Calculated properties

1. a-InGaZnO4, O atom (bonded to 2 In, 1 Ga and 1 Zn; 3.76 Å from the defect) at interstitial H (charge +1; as a hydroxyl; nearest metals Zn at 2.3 Å, Zn at 2.3 Å, Zn at 2.6 Å, Zn at 2.6 Å and In at 2.8 Å): HSE06 on r2SCAN geometries (remark: such values missed their lab check; a learned potential made the glass) ¹⁷O NMR quadrupolar coupling parameter C_Q 2.39 MHz